ωB97X-D3(BJ) gives gaseous IrCp(CO)(NMe3) (name: carbonyl(cyclopentadienyl)(trimethylamine)iridium) a min. Ir-C distance (centre to ligand) of 1.816 Å, a largest Ir–C separation between centre and ligand of 2.314 Å, an Ir–N interatomic distance of 2.166 Å, a C–Ir–Cp(centroid) of 138 degrees, a carbon–iridium–nitrogen angle of 89 degrees and an angle subtended at Ir by the cyclopentadienyl ring centre and the N atom of 132 degrees. PBE0-D3(BJ) predicts that gaseous Ir(EtCp)(C2H4)2 has a minimum Ir-C distance from the central atom to a ligand of 2.099 Å, a longest Ir-C bond length, centre to ligand of 2.281 Å, an intrinsic atomic orbital (IAO) charge of the central Ir atom of 0.87 e and a net atomic charge of the central iridium atom by Bader partitioning of 0.60 e. ωB97X-D3(BJ) gives gaseous Ir(MeCp)(C4H6)⁺ (doublet, cation of: (butadiene)(methylcyclopentadienyl)iridium) a min. Ir-C distance (centre to ligand) of 2.149 Å, a largest Ir–C separation between centre and ligand of 2.220 Å and a C4H6-Ir-MeCp angle of 163 degrees. ωB97X-D3(BJ) predicts that gaseous IrCp(NMe3) (name: (cyclopentadienyl)(trimethylamine)iridium) has a min. Ir-C distance (centre to ligand) of 2.165 Å, a largest Ir–C separation between centre and ligand of 2.300 Å, an Ir–N interatomic distance of 2.148 Å and an angle subtended at Ir by the cyclopentadienyl ring centre and the N atom of 145 degrees. ωB97X-D3(BJ) gives gaseous Ir(MeCp)(CO)⁺ (doublet, cation of: carbonyl(methylcyclopentadienyl)iridium) a min. Ir-C distance (centre to ligand) of 1.923 Å, a largest Ir–C separation between centre and ligand of 2.248 Å and a C-Ir-MeCp angle of 133 degrees. ωB97X-D3(BJ) predicts that gaseous Ir(cod)⁺ (singlet, cation of: (1,5-cyclooctadiene)iridium) has a min. Ir-C distance (centre to ligand) of 2.044 Å and a largest Ir–C separation between centre and ligand of 2.060 Å. ωB97X-D3(BJ) predicts that gaseous Ir(CO)2(NO)⁺ (doublet, cation of: dicarbonyl(nitrosyl)iridium) has a min. Ir-C distance (centre to ligand) of 1.842 Å, a largest Ir–C separation between centre and ligand of 1.972 Å, an Ir–N interatomic distance of 1.905 Å, a ∠C–Ir–C of 90 degrees, a min ∠C-Ir-N of 98 degrees and a widest C–Ir–N angle of 171 degrees. ωB97X-D3(BJ) gives gaseous Ir(allyl) (name: (allyl)iridium) a min. Ir-C distance (centre to ligand) of 2.011 Å and a largest Ir–C separation between centre and ligand of 2.032 Å. ωB97X-D3(BJ) predicts that gaseous IrCp(CO)(OH2)⁺ (doublet, cation of: aqua(carbonyl)(cyclopentadienyl)iridium) has a min. Ir-C distance (centre to ligand) of 1.905 Å, a largest Ir–C separation between centre and ligand of 2.247 Å, a distance between the central Ir atom and a coordinating O atom of 2.144 Å, a C–Ir–Cp(centroid) of 130 degrees, a carbon–iridium–oxygen angle of 95 degrees and an angle subtended at Ir by the cyclopentadienyl ring centre and the O atom of 135 degrees. ωB97X-D3(BJ) gives gaseous IrMe3⁻ (doublet, anion of: trimethyliridium) a min. Ir-C distance (centre to ligand) of 2.003 Å, a largest Ir–C separation between centre and ligand of 2.109 Å, a smallest ∠(C–Ir–C) of 94 degrees and a largest C–Ir–C bond angle of 155 degrees.